DFT results

Formula	Case	Functional	Remark	Result
aqueous cleavage of the Si-O bond of Si(CH3)3-OSiH3 (a cluster model of a low-k organosilicate) by water (helped by F⁻)	3 further explicit waters, etchant at 1 mol/L, direct path with no adduct	ωB97M-V/C-PCM//B3LYP-D4	this method missed its lab check; the change with temperature is unreliable	log10 of the Eyring rate constant per bond (s⁻¹) at 80 °C and 1 M etchant -5.4
wet-etch step in which HCl in water breaks the Ge-O bond of the SiGe cluster model GeH2(SiH3)-OH	3 further explicit waters, etchant at 1 mol/L, its parts already together, associative path	r2SCAN-D4/SMD//B3LYP-D4	this method missed its lab check; the change with temperature is unreliable	base-10 logarithm of the per-bond Eyring rate in s⁻¹ at 80 °C and a pre-associated etchant concentration of 1 mol L⁻¹ 8.0
the aqueous cleavage of the Si-B bond of SiH2(OH)-BH3⁻ (a cluster model of boron-doped silicon) by OH⁻	3 further explicit waters, etchant at 1 mol/L, direct path with no adduct	PBE0-D3(BJ)/SMD//B3LYP-D4	this method missed its lab check; the change with temperature is unreliable; continuum solvation is poor at so high a charge	log10 of the Eyring rate constant per bond (s⁻¹) at 80 °C and 1 M etchant -11.0
the aqueous oxidation of the Si-Si bond of SiF2-Si on an edge of a ten-atom cage cut from silicon and capped with H, as on a (100) face (a cluster model of silicon) by peracetic acid	3 further explicit waters, etchant at 1 mol/L, multistep oxidation	LC-ωPBE-D3(BJ)/SMD//B3LYP-D4	this method missed its lab check; the change with temperature is unreliable	log10 of the Eyring rate constant per bond (s⁻¹) at 80 °C and 1 M etchant 1.2
aqueous-phase Si–N bond cleavage by H2O in the silicon nitride model cluster Si(NH2)3-N(SiH3)2	3 further explicit waters, in pure water, associative path	PBE0-D3(BJ)/SMD//B3LYP-D4	this method missed its lab check; the change with temperature is unreliable; probably overstates the barrier, as another protonated group would leave first; ωB97M-V's Si-N barriers are far below those from measured etch rates	base-10 logarithm of the per-bond Eyring rate (s⁻¹) in neat water at 80 °C -1.0; base-10 logarithm of the per-bond Eyring rate (s⁻¹) in neat water at 160 °C 0.8
the aqueous cleavage of the Si-O bond of Si(CH2NH2)(OH)2-OSiH3 (a cluster model of a low-k film or a silane's monolayer) by acid hydrolysis with H3O⁺	3 further explicit waters, etchant at 1 mol/L, associative path	LC-ωPBE-D3(BJ)/SMD//B3LYP-D4	this method missed its lab check; the change with temperature is unreliable	log10 of the Eyring rate constant per bond (s⁻¹) at 80 °C and 1 M etchant 2.9; log10 of the Eyring rate constant per bond (s⁻¹) at 160 °C and 1 M etchant 4.4
the aqueous cleavage of the Si-N bond of Si(NH2)(OH)2-NHSiH3 (a cluster model of silicon nitride) by water (helped by H3PO4)	3 further explicit waters, etchant at 1 mol/L, associative path	LC-ωPBE-D3(BJ)/SMD//B3LYP-D4	this method missed its lab check; the change with temperature is unreliable; probably overstates the barrier, as another protonated group would leave first; ωB97M-V's Si-N barriers are far below those from measured etch rates	log10 of the Eyring rate constant per bond (s⁻¹) at 80 °C and 1 M etchant 5.1; log10 of the Eyring rate constant per bond (s⁻¹) at 160 °C and 1 M etchant 6.7
Si-O bond scission in Si(OSiH3)2(CH3)-OSiH3 (low-k SiCOH cluster model) by aqueous OH⁻ in the presence of N(CH3)4⁺	3 further explicit waters, etchant at 1 mol/L, its parts already together, associative path	LC-ωPBE-D3(BJ)/SMD//B3LYP-D4	this method missed its lab check; the change with temperature is unreliable	base-10 logarithm of the per-bond Eyring rate in s⁻¹ at 80 °C and a pre-associated etchant concentration of 1 mol L⁻¹ 2.4
aqueous oxidation of the Ge-Si bond of GeH-Si at a corner of a ten-atom cage cut from silicon and capped with H, as on a (111) face, with Si elsewhere (a cluster model of SiGe) by HO2⁻	3 further explicit waters, etchant at 1 mol/L, multistep oxidation	ωB97M-V/C-PCM//B3LYP-D4	this method missed its lab check; the change with temperature is unreliable; ωB97M-V's barriers for Ge and SiGe are far above those from measured etch rates	log10 of the Eyring rate constant per bond (s⁻¹) at 80 °C and 1 M etchant 4.1
aqueous cleavage of the Ge-Ge bond of Ge(OGeH3)3-GeH3 (a cluster model of germanium under its native oxide) by water	3 further explicit waters, in pure water, associative path	ωB97M-V/C-PCM//B3LYP-D4	this method missed its lab check; the change with temperature is unreliable; ωB97M-V's barriers for Ge and SiGe are far above those from measured etch rates	base-10 logarithm of the per-bond Eyring rate (s⁻¹) in neat water at 80 °C -13.5; base-10 logarithm of the per-bond Eyring rate (s⁻¹) in neat water at 160 °C -10.3
Si–N bond cleavage in the silicon nitride cluster model Si(NH2)3-NH2 by F⁻ with NH4⁺ in aqueous solution	3 further explicit waters, etchant at 1 mol/L, its parts already together, associative path	DLPNO-CCSD(T)/CBS//B3LYP-D4 plus ωB97M-V/SMD solvation	this method missed its lab check; the change with temperature is unreliable; ωB97M-V's Si-N barriers are far below those from measured etch rates	base-10 logarithm of the per-bond Eyring rate in s⁻¹ at 80 °C and a pre-associated etchant concentration of 1 mol L⁻¹ 5.2
aqueous cleavage of the B-N bond of B(NH2)(OH)-NHB(NH2)2 (a cluster model of boron nitride) by HF with H3O⁺	3 further explicit waters, etchant at 1 mol/L, its parts already together, associative path	LC-ωPBE-D3(BJ)/SMD//B3LYP-D4	this method missed its lab check; the change with temperature is unreliable; probably overstates the barrier, as another protonated group would leave first; rough, as its top isn't a saddle	base-10 logarithm of the per-bond Eyring rate in s⁻¹ at 80 °C and a pre-associated etchant concentration of 1 mol L⁻¹ 1.7
breaking of the Y-O bond in a cluster model of Y2O3, Y(OH)F(H2O)-OY(OH)2(H2O), on reaction with OH⁻ in the aqueous phase	3 further explicit waters, etchant at 1 mol/L, hydrolysis	r2SCAN-D4/SMD//B3LYP-D4	this method missed its lab check; the change with temperature is unreliable; the metal has fewer neighbors than in many solids, so may react far more easily than its film; the metal may hold too few waters; ωB97M-V's barriers on metals are below measured ones; forms with a further bridge, which can be much lower, were left out	log10 of the Eyring rate constant per bond (s⁻¹) at 80 °C and 1 M etchant 7.6
Si-C hydrolysis step in acidic wet etching of low-k OSG (modeled by the Si(OH)3-CH3 cluster) with aqueous H3O⁺	3 further explicit waters, etchant at 1 mol/L, dissociative path	r2SCAN-D4/SMD//B3LYP-D4	this method missed its lab check; the change with temperature is unreliable; probably too high, as the hydronium must stay beside the bond	log10 of the Eyring rate constant per bond (s⁻¹) at 80 °C and 1 M etchant -12.3; log10 of the Eyring rate constant per bond (s⁻¹) at 160 °C and 1 M etchant -9.5
H3O⁺-assisted cleavage of the Si–N bond of Si(NH2)F2-NHSiH3 (a Si3N4 model cluster) by HF in water	3 further explicit waters, etchant at 1 mol/L, its parts already together, associative path	ωB97M-V/C-PCM//B3LYP-D4	this method missed its lab check; the change with temperature is unreliable; probably overstates the barrier, as another protonated group would leave first; ωB97M-V's Si-N barriers are far below those from measured etch rates	base-10 logarithm of the per-bond Eyring rate in s⁻¹ at 80 °C and a pre-associated etchant concentration of 1 mol L⁻¹ 3.6
the aqueous cleavage of the Ge-Si bond of Ge(OSiH3)3-SiH3 (a cluster model of SiGe under its native oxide) by HF2⁻	3 further explicit waters, etchant at 1 mol/L, associative path	r2SCAN-D4/SMD//B3LYP-D4	this method missed its lab check; the change with temperature is unreliable; B3LYP-D4 and ωB97M-V disagree, so the saddle may be misplaced; ωB97M-V's barriers for Ge and SiGe are far above those from measured etch rates	log10 of the Eyring rate constant per bond (s⁻¹) at 80 °C and 1 M etchant -10.1
aqueous oxidation of the Si-Si bond of Si(SiH3)F2-SiH3 (a cluster model of silicon) by H2O2 with F⁻	3 further explicit waters, etchant at 1 mol/L, its parts already together, multistep oxidation	ωB97M-V/C-PCM//B3LYP-D4	this method missed its lab check; the change with temperature is unreliable	base-10 logarithm of the per-bond Eyring rate in s⁻¹ at 80 °C and a pre-associated etchant concentration of 1 mol L⁻¹ 5.4
oxidation by aqueous H2SO5 of the Si–Si bond in silicon modeled as a Si(SiH3)2(OH)–SiH3 cluster	3 further explicit waters, etchant at 1 mol/L, its parts already together, multistep oxidation	PBE0-D3(BJ)/SMD//B3LYP-D4	this method missed its lab check; the change with temperature is unreliable	base-10 logarithm of the per-bond Eyring rate in s⁻¹ at 80 °C and a pre-associated etchant concentration of 1 mol L⁻¹ -1.3; base-10 logarithm of the per-bond Eyring rate in s⁻¹ at 130 °C and a pre-associated etchant concentration of 1 mol L⁻¹ -0.7
splitting of Si(OH)F2-H at the Si-H bond by F⁻ under aqueous conditions	3 further explicit waters, etchant at 1 mol/L, associative path	LC-ωPBE-D3(BJ)/SMD//B3LYP-D4	this method missed its lab check; the change with temperature is unreliable	log10 of the Eyring rate constant per bond (s⁻¹) at 80 °C and 1 M etchant -2.1
Si–N bond cleavage in the silicon nitride cluster model Si(OH)3-N(SiH3)2 by F⁻ with NH4⁺ in aqueous solution	3 further explicit waters, etchant at 1 mol/L, its parts already together, associative path	PBE0-D3(BJ)/SMD//B3LYP-D4	this method missed its lab check; the change with temperature is unreliable; ωB97M-V's Si-N barriers are far below those from measured etch rates	base-10 logarithm of the per-bond Eyring rate in s⁻¹ at 80 °C and a pre-associated etchant concentration of 1 mol L⁻¹ 2.8
wet-etch step in which HF in water breaks the Sn-O bond of the SnO2 cluster model Sn(OH)3-OSn(OH)3	2 further explicit waters, etchant at 1 mol/L, a path on which the metal first binds the new group	PBE0-D3(BJ)/SMD//B3LYP-D4	this method missed its lab check; the change with temperature is unreliable; the metal has fewer neighbors than in many solids, so may react far more easily than its film; the metal may hold too few waters; ωB97M-V's barriers on metals are below measured ones; forms with a further bridge, which can be much lower, were left out	log10 of the Eyring rate constant per bond (s⁻¹) at 80 °C and 1 M etchant 6.9
aqueous reaction between the OH⁻ anion and SiH(SiH3)2-H (a cluster analogue of silicon) that breaks the Si–H bond	1 further explicit water, etchant at 1 mol/L, associative path	r2SCAN-D4/SMD//B3LYP-D4	this method missed its lab check; the change with temperature is unreliable; with so few waters the separated reactants lie too high, so the etchant seems too reactive	log10 of the Eyring rate constant per bond (s⁻¹) at 80 °C and 1 M etchant 6.0
the aqueous cleavage of the Si-O bond of Si(OH)2F-OSiH3 (a cluster model of SiO2) by H2F3⁻	3 further explicit waters, etchant at 1 mol/L, associative path	LC-ωPBE-D3(BJ)/SMD//B3LYP-D4	this method missed its lab check; the change with temperature is unreliable	log10 of the Eyring rate constant per bond (s⁻¹) at 80 °C and 1 M etchant 5.0
wet-etch reaction in which aqueous OH⁻ breaks the Si-Si bond of silicon modeled as a SiHF2-SiH3 cluster	3 further explicit waters, etchant at 1 mol/L, associative path	LC-ωPBE-D3(BJ)/SMD//B3LYP-D4	this method missed its lab check; the change with temperature is unreliable	log10 of the Eyring rate constant per bond (s⁻¹) at 80 °C and 1 M etchant 3.6
Ga(OH)2(H2O)-NHGa(OH)2(H2O) + HF2⁻ + NH4⁺ reaction (aqueous, Ga-N cleavage, GaN cluster model)	3 further explicit waters, etchant at 1 mol/L, its parts already together, a path on which the metal first binds the new group	r2SCAN-D4/SMD//B3LYP-D4	this method missed its lab check; the change with temperature is unreliable; the metal has fewer neighbors than in many solids, so may react far more easily than its film; the metal may hold too few waters; ωB97M-V's barriers on metals are below measured ones; forms with a further bridge, which can be much lower, were left out	base-10 logarithm of the per-bond Eyring rate in s⁻¹ at 80 °C and a pre-associated etchant concentration of 1 mol L⁻¹ 3.1
nucleophilic cleavage by F⁻ of the Si–N bond in the Si(NH2)2F-NHSiH3 cluster model of Si3N4 in aqueous media	2 further explicit waters, etchant at 1 mol/L, associative path	DLPNO-CCSD(T)/CBS//B3LYP-D4 plus ωB97M-V/SMD solvation	this method missed its lab check; the change with temperature is unreliable; ωB97M-V's Si-N barriers are far below those from measured etch rates	log10 of the Eyring rate constant per bond (s⁻¹) at 80 °C and 1 M etchant -0.3
OH⁻ attack on SiHF2-H in water leading to Si–H cleavage	3 further explicit waters, etchant at 1 mol/L, associative path	r2SCAN-D4/SMD//B3LYP-D4	this method missed its lab check; the change with temperature is unreliable; another path, with a much lower barrier, may be taken instead	log10 of the Eyring rate constant per bond (s⁻¹) at 80 °C and 1 M etchant 3.3
Si(NH2)-NH + HF reaction (aq, Si–N cleavage, corner site of the Si4(NH)6 cage model of silicon nitride, other corners bearing H)	3 further explicit waters, etchant at 1 mol/L, direct path with no adduct	LC-ωPBE-D3(BJ)/SMD//B3LYP-D4	this method missed its lab check; the change with temperature is unreliable; ωB97M-V's Si-N barriers are far below those from measured etch rates	log10 of the Eyring rate constant per bond (s⁻¹) at 80 °C and 1 M etchant 11.1
wet-etch step in which HF in water breaks the Si-O bond of the SiO2 cluster model Si(OSiH3)F2-OSiH3	1 further explicit water, etchant at 1 mol/L, associative path	PBE0-D3(BJ)/SMD//B3LYP-D4	this method missed its lab check; the change with temperature is unreliable	log10 of the Eyring rate constant per bond (s⁻¹) at 80 °C and 1 M etchant 3.4
aqueous cleavage of the Si-Si bond of Si(AsH2)(SiH3)(OH)-SiH3 (a cluster model of silicon with arsenic) by water	3 further explicit waters, in pure water, direct path with no adduct	r2SCAN-D4/SMD//B3LYP-D4	this method missed its lab check; the change with temperature is unreliable	base-10 logarithm of the per-bond Eyring rate (s⁻¹) in neat water at 80 °C -4.2; base-10 logarithm of the per-bond Eyring rate (s⁻¹) in neat water at 160 °C -2.7
HF-assisted hydrolysis of the Si–N bond in the silicon nitride cluster model Si(NH2)2F-NHSiH3 in aqueous solution	3 further explicit waters, etchant at 1 mol/L, associative path	LC-ωPBE-D3(BJ)/SMD//B3LYP-D4	this method missed its lab check; the change with temperature is unreliable; ωB97M-V's Si-N barriers are far below those from measured etch rates	log10 of the Eyring rate constant per bond (s⁻¹) at 80 °C and 1 M etchant 7.0
In–N bond scission in In(OH)2(H2O)-NHIn(OH)2(H2O), a molecular model of InN, via acidic hydrolysis with H3O⁺ in water	3 further explicit waters, etchant at 1 mol/L, hydrolysis	PBE0-D3(BJ)/SMD//B3LYP-D4	this method missed its lab check; the change with temperature is unreliable; the metal has fewer neighbors than in many solids, so may react far more easily than its film; the metal may hold too few waters; ωB97M-V's barriers on metals are below measured ones; forms with a further bridge, which can be much lower, were left out	log10 of the Eyring rate constant per bond (s⁻¹) at 80 °C and 1 M etchant 2.1; log10 of the Eyring rate constant per bond (s⁻¹) at 160 °C and 1 M etchant 4.0